r²SCAN run on La2MnAgN in P4/mmm finished: La 5d PDOS at E_F (states/eV/La atom) = 1.06, La 4f PDOS at E_F (states/eV/La atom) = 0.11, Mn 3d PDOS at E_F (states/eV/Mn atom) = 0.48, Ag 4d PDOS at E_F (states/eV/Ag atom) = 0.10, N 2p PDOS at E_F (states/eV/N atom) = 0.064
r2SCAN+rVV10 run on TlRuH2Cl8 in P-1 finished: effective mass of electrons = 14.00 mₑ
r²SCAN run on Cs2Pb(SeO3)2 in R-3m finished: principal EFG component V_zz at the Se site = -33.6 ×10²¹ V/m², asymmetry parameter η of the Se EFG tensor = 0.00, principal EFG component V_zz at the O site = 13.4 ×10²¹ V/m², asymmetry parameter η of the O EFG tensor = 0.05, modulus of the oxygen nuclear quadrupole coupling e²Qq/h = 8.30 MHz, maximum oxygen nuclear quadrupole resonance (NQR) frequency = 2.49 MHz
r²SCAN run on Cs2Ca3(SO4)4 in P2_1/c finished: G-modulus = 21.1 GPa, elastic modulus = 52.2 GPa, Poisson's coefficient ν = 0.23, mass per unit volume = 3.17 g cm⁻³, bulk modulus of elasticity = 29.3 GPa, elastic anisotropy (universal index) = 1.5
r2SCAN+rVV10 run on RbK2InBr4 in P2/m finished: average atomic basin volume of rubidium from Bader analysis = 28.7 Å³, average atomic basin volume of potassium from Bader analysis = 22.0 Å³, average atomic basin volume of indium from Bader analysis = 33.3 Å³, average atomic basin volume of bromine from Bader analysis = 46.1 Å³
r²SCAN run on Zr5Ru4Pd in P4/mmm finished: unscreened Drude plasma energy = 4.14 eV, smallest principal value of unscreened ħω_p = 3.95 eV, lowest bulk plasmon energy = 11.68 eV, solar-weighted absorptance of an optically thick sample = 43 %, visible light transmission (VLT) through a 10 nm film = 25 %, spectral width of the indefinite-permittivity range = 0.00 eV
r2SCAN+U run on Tl2FeTiO6 in R3 finished: Tl 6s PDOS at E_F (states/eV/Tl atom) = 0.30, Tl 6p PDOS at E_F (states/eV/Tl atom) = 0.020, Fe 3d PDOS at E_F (states/eV/Fe atom) = 0.12, Ti 3d PDOS at E_F (states/eV/Ti atom) = 0.12, O 2p PDOS at E_F (states/eV/O atom) = 0.072
r²SCAN run on YFe4B2 in Cmmm finished: heat of formation = -0.17 eV per atom
r²SCAN run on Ba2Cu6P3 in P-62m finished: absorptive part of the interband relative permittivity at 0.5 eV = 5.3, absorptive part of the interband relative permittivity at 0.75 eV = 4.8, absorptive part of the interband relative permittivity at 1 eV = 8.1, absorptive part of the interband relative permittivity at 1.25 eV = 7.3, absorptive part of the interband relative permittivity at 1.5 eV = 9.9, absorptive part of the interband relative permittivity at 2 eV = 13
r²SCAN run on Ba2NbVS6 in C2/m finished: DOS effective mass m_d* of the conduction band = 1.5 mₑ, effective density of states in the conduction band at room temperature = 4.5e+19 cm^-3, energy offset of the next same-spin conduction band = 0.25 eV, m_h* = 1.7 mₑ, density-of-states mass m_d* for holes = 1.5 mₑ, effective density of states at the valence band edge at room temperature = 4.6e+19 cm^-3
HSE06 run on Tl2Y2Te3S in P3m1 finished: computed band-gap energy = 1.29 eV
r²SCAN run on Sc2RhIn8 in P4/mmm finished: Re ε_r at 633 nm wavelength = -5.6, ε″(633 nm) = 29